At the DFT (PBE) level, rhombohedral CoMo3 (space group R-3m) (remark: not the ground state) shows a near-Fermi-level density of states (DOS, window half-width ≈ 0.4 eV) of 1.204 states/eV per atom and a maximum local spin moment of 1.417 μB. According to PBE0, rhombohedral YAlO3 (space group R-3c) has a calculated smallest valence-to-conduction band gap at the same k-point of 7.627 eV. According to DFT (PBE), tetragonal Pb2ZrTiO6 (space group I4mm) (remark: doubtful) has a CBM effective mass of 0.94 m_e. According to revPBE, tetragonal SnWO5 (space group I4mm) (remark: doubtful: it includes the strain energy of another functional's geometry) has a ΔEf of -1.59 eV/atom. According to DFT (PBE), Zn2SSe (space group P3m1) (+2% biaxial strain in the (0001) plane) has an E(ε) − E(0) of 6.195 meV atom⁻¹ and an avg. in-plane stress (+ = tension) of 2.465 GPa. At the PET-OMat-S (machine-learned potential) level, tetragonal HfRuMoN3 (space group I4mm) shows a ΔEf of -0.48 eV/atom. According to DFT (PBEsol), cubic Mg4TeO7 (space group F-43m) (ε_biax = -1.2% in the (001) plane) (remark: doubtful) has a directional harmonic mean hole mass ⟨1/mh*⟩⁻¹ of 1.999 m_e. According to GFN1-xTB (tight binding), tetragonal InGa5Sc2N8 (space group P-42m) (uniaxially strained by +1% along [001]) has an E(ε) − E(0) of 0.332 meV atom⁻¹ and a stress along the uniaxial loading direction (positive for tension) of 0.894 GPa. According to DFT (PBE), tetragonal YCoO3 (space group P4mm) (at p = 6 GPa) has a calculated energy gap of 0.00 eV. At the rev-vdW-DF2 level, SrSnO2 (space group P4mm) (remark: doubtful) shows a directional harmonic mean hole mass ⟨1/mh*⟩⁻¹ of 0.680 m_e. At the PET-MAD-S 1.6 (machine-learned potential) level, hexagonal LaAg3Si2 (space group P6/mmm) shows a V/N of 19.7 Å³ per atom. At the r2SCAN meta-GGA level, monoclinic Ga8P3As5 (space group P2) (uniaxially strained by -2.25% along [100]) shows a directional harmonic mean hole mass ⟨1/mh*⟩⁻¹ of 0.173 m_e, an E(ε) − E(0) of 4.841 meV atom⁻¹ and a stress along the uniaxial loading direction (positive for tension) of -3.135 GPa.